Computed values

According to DFT-HSE06, interstitial Cl in diamond cubic Si (Fd-3m) (charge 0, spin 1/2, about C2 symmetry) (remark: the cell is far too small for this state; sensitive to the k-mesh) has a total chlorine spin population of 0.01 electrons and a total silicon spin population of 0.99 electrons.
At the DFT-HSE06 level, a pair made of a Cl dopant on an O site and a La dopant on a Zr site in baddeleyite (zirconium oxide) (charge -1, spin 1/2, on the O site with 3 Zr at a mean 2.09 Å, about C1 symmetry) shows a total chlorine spin population of 0.01 electrons, a total lanthanum spin population of 0.00 electrons, a total oxygen spin population of 0.28 electrons and a total zirconium spin population of 0.70 electrons.
According to r²SCAN on HSE06 geometries, a pair made of a Cl dopant on an O site and a Zn dopant on a Ga site in beta-gallia (No. 12) (charge +1, spin 1/2, on the Ga site with 4 O at a mean 1.84 Å and the O site with 3 Ga at a mean 1.91 Å, about C1 symmetry) has a total chlorine spin population of 0.00 electrons, a total gallium spin population of -0.02 electrons, a total oxygen spin population of 1.02 electrons and a total zinc spin population of 0.00 electrons.